Computed values

formula	functional	computed minimum vertical band gap [eV]	measured
NaCl-type barium monoselenide	GW (G0W0@LDA)	3.057	smallest direct gap = 3.66 eV (NaCl structure, 2 K, at X)